First-principles data

When orthorhombic W$_{23}$Si$_{44}$Bi$_{8}$As$_{2}$ (Pmmm) is calculated with Meep, on r2SCAN, the wire-grid extinction ratio at 365 nm is 47.1 dB and the wire-grid transmittance at 365 nm is 60 %. We ran r2SCAN on Pb3MgS4 (I-43m) and found that its shear modulus is 32 GPa and its Young's modulus is 81 GPa. We ran PBEsol on orthorhombic Al$_{2}$CrN$_{3}$ (Cmc2$_{1}$) and found that its formation energy is -0.9 eV/atom. When orthorhombic NiGaAlO$_{4}$ (Imma) is calculated with r2SCAN+U+rVV10 (remark: without scattering by spins), the lattice thermal conductivity along a at 300 K by the Boltzmann equation in r2SCAN+U is 27.97 W/(m K), the lattice thermal conductivity along b at 300 K by the Boltzmann equation in r2SCAN+U is 27.91 W/(m K), the lattice thermal conductivity along c at 300 K by the Boltzmann equation in r2SCAN+U is 27.42 W/(m K), the mean lattice thermal conductivity with one isotope of each element at 300 K by the Boltzmann equation in r2SCAN+U is 28.27 W/(m K) and the lattice thermal conductivity in its best direction at 300 K by the Boltzmann equation in r2SCAN+U is 27.97 W/(m K). We ran Meep, on r2SCAN on hexagonal Ti$_{2}$AlN (P6$_{3}$/mmc) and found that its wire grid's extinction ratio at 365 nm is 24.2 dB and its wire grid's transmittance at 365 nm is 65 %. We ran r2SCAN on tetragonal Ag$_{4}$Cd$_{3}$Zn (P4/mmm) and found that its calculated band gap is 0.0 eV. When Ga3VO7 (R3m) is calculated with r2SCAN, the lattice thermal conductivity along a at 300 K by the Boltzmann equation in r2SCAN is 4.24 W/(m K), the lattice thermal conductivity along b at 300 K by the Boltzmann equation in r2SCAN is 4.24 W/(m K), the lattice thermal conductivity along c at 300 K by the Boltzmann equation in r2SCAN is 3.92 W/(m K), the free path beyond which half of the heat is carried at 300 K by the Boltzmann equation in r2SCAN is 22.1 nm, the mean lattice thermal conductivity with one isotope of each element at 300 K by the Boltzmann equation in r2SCAN is 4.15 W/(m K) and the share of the heat-carrying phonons' scattering that is by four-phonon collisions at 300 K by the Boltzmann equation in r2SCAN is 29.8 %. When the (110) surface of NdMnB4 (Pbam) is calculated with r2SCAN, the surface energy is 2.4 J/m2. We ran HSE06 on CrGeS3 (R-3) and found that its calculated least direct gap is 2.51 eV and its calculated band gap with spin-orbit coupling is 2.49 eV. When orthorhombic Mg$_{3}$WN$_{4}$ (1 1 0) (Pmn2$_{1}$) is calculated with r2SCAN, the surface energy is 1.3 J/m2. We ran Boltzmann equation in r2SCAN+rVV10 on MgHg2S3 (Imm2) and found that its share of the lattice thermal conductivity that is tunnelling between modes at 300 K by the Boltzmann equation in r2SCAN is 14.85 %, its ratio of the best direction's lattice thermal conductivity to the worst's at 300 K by the Boltzmann equation in r2SCAN is 3.39, its lattice thermal conductivity in its worst direction at 300 K by the Boltzmann equation in r2SCAN is 0.48 W/(m K), its mean width of the phonons, as a share of their frequency, at 300 K by the Boltzmann equation in r2SCAN is 6.85 % and its mean lattice thermal conductivity at 300 K by the Boltzmann equation in r2SCAN is 0.92 W/(m K). We ran r2SCAN on rhombohedral Ga$_{5}$Al$_{7}$O$_{16}$ (R3m) and found that its shear modulus is 63.5 GPa and its Young's modulus is 166 GPa. When tetragonal BeSeO$_{4}$ (I-4) is calculated with r2SCAN, the density is 3.27 g/cm³, the energy above competing phases is -63 meV/atom and the cohesive energy is 4.38 eV/atom. When the (110) surface of BN (F-43m) is calculated with LDA, the ionization energy is 6.9 eV. We ran HSEsol on triclinic Cr$_{4}$Ti$_{5}$GeO$_{18}$ (P1) and found that its calculated least direct gap is 3.21 eV, its calculated band gap with spin-orbit coupling is 3.11 eV, its density is 4.86 g/cm³ and its energy above competing phases is 35 meV/atom. We ran r2SCAN, from the Fermi surface on hexagonal InHfS$_{2}$ (P6$_{3}$/mmc) and found that its mean plasma frequency in r2SCAN is 3.04 eV. When BiWO2 (P2/c) is calculated with Meep, on r2SCAN, the wire-grid extinction ratio at 365 nm is 19.5 dB and the wire-grid transmittance at 365 nm is 65 %. We ran HSE06, with a core hole on monoclinic La$_{5}$W$_{2}$O$_{12}$ (C2/m) and found that its range of the O 1s binding energies over the sites in HSE06 is 1.46 eV. When cubic Tl$_{3}$BiO$_{3}$ (P2$_{1}$3) is calculated with HSE06 with spin-orbit coupling, the calculated band gap is 2.5 eV. We ran r2SCAN+rVV10 on trigonal LaMg$_{2}$Bi$_{2}$ (P-3m1) and found that its spin polarisation of the current, negative for the minority spin is 0.00 %, its root-mean-square Fermi velocity is 4.96 10⁵ m/s, its lowest plasma frequency of any direction is 1.14 eV, its resistivity times mean free path is 24.7 10⁻¹⁶ Ω m², its resistivity times mean free path, along the best axis is 17.4 10⁻¹⁶ Ω m² and its resistivity times mean free path, along the worst axis is 164.6 10⁻¹⁶ Ω m². We ran r2SCAN+U on monoclinic CaCrP$_{2}$O$_{7}$ (Cc) and found that its calculated least direct gap is 2.31 eV. We ran Boltzmann equation in r2SCAN on orthorhombic LiAgIn$_{2}$Te$_{4}$ (P222$_{1}$) and found that its ratio of the best direction's lattice thermal conductivity to the worst's at 300 K by the Boltzmann equation in r2SCAN is 1.16, its lattice thermal conductivity in its worst direction at 300 K by the Boltzmann equation in r2SCAN is 1.96 W/(m K), its mean width of the phonons, as a share of their frequency, in r2SCAN at 300 K is 2.5 % and its mean lattice thermal conductivity at 300 K by the Boltzmann equation in r2SCAN is 2.13 W/(m K). When orthorhombic GeAsSe (Pnna) is calculated with r2SCAN+D4, the formation energy is -0.2 eV/atom. When ZnCo2O4 (Fd-3m) (temperature: 300, mass of: Zn, mass: 24.3) is calculated with Boltzmann equation in r2SCAN+U+rVV10, with Zn's mass set to 24.3, the mean lattice thermal conductivity at 300 K by the Boltzmann equation in r2SCAN+U, with one element's mass changed is 91.83 W/(m K), the lattice thermal conductivity in its best direction at 300 K by the Boltzmann equation in r2SCAN+U, with one element's mass changed is 91.83 W/(m K), the lattice thermal conductivity in its worst direction at 300 K by the Boltzmann equation in r2SCAN+U, with one element's mass changed is 91.83 W/(m K), the ratio of the best direction's lattice thermal conductivity to the worst's at 300 K by the Boltzmann equation in r2SCAN+U, with one element's mass changed is 1.00, the mean lattice thermal conductivity with one isotope of each element at 300 K by the Boltzmann equation in r2SCAN+U, with one element's mass changed is 92.81 W/(m K) and the mean width of the phonons, as a share of their frequency, at 300 K by the Boltzmann equation in r2SCAN+U, with one element's mass changed is 0.40 %. We ran Meep, on r2SCAN on cubic NiAsTe (P2$_{1}$3) and found that its wire-grid extinction ratio at 365 nm is 32.6 dB and its wire-grid transmittance at 365 nm is 69 %. When orthorhombic SbBrF$_{2}$ (Cmc2$_{1}$) is calculated with r2SCAN+D4, the density is 4.33 g/cm³ and the energy above competing phases is 30 meV/atom. We ran r2SCAN+rVV10 on rhombohedral MoO$_{2}$ (R3m) and found that its net magnetic moment is 0.0 μB/atom. We ran PBEsol on tetragonal PrCr$_{2}$Si$_{2}$C (P4/mmm) and found that its density is 6.21 g/cm³ and its states at Fermi level is 0.73 per eV per atom. We ran r2SCAN on orthorhombic TaTcSi (Pnma) and found that its density is 11.32 g/cm³, its energy above competing phases is 117 meV/atom, its cohesive energy is 6.84 eV/atom and its states at Fermi level is 0.55 per eV per atom. When monoclinic Y$_{2}$W$_{3}$O$_{12}$ (C2/c) is calculated with r2SCAN, the bulk modulus is 80 GPa. We ran r2SCAN on rhombohedral Sc$_{2}$TiB$_{4}$N (R-3m) and found that its formation energy is -1.3 eV/atom. When orthorhombic Mg$_{4}$GeSi (1 0 0) (Cmmm) is calculated with r2SCAN (remark: perhaps lowered by a distortion), the surface energy is 0.7 J/m2.